Al at the Σ3 (111)[1-10] symmetric tilt grain boundary (coherent twin) in fcc Rh, 1.33 solute atoms per nm² by GGA-PBEsol (remark: the same calculation in r2SCAN missed its lab check) -> E_seg at the most stable site (reference: most stable site in bulk Rh, negative = bound) -0.08 eV